Computed values

## InGaZnO4 in a low-density amorphous state at 5.53 g/cm³, Ga atom (bonded to 4 O at 1.81 to 1.90 Å), pristine structure from quench run 4
HSE06 on r²SCAN geometries results
remark: such values missed their lab check; a learned potential made the glass
gallium-71 quadrupolar coupling C_Q: 15.7 MHz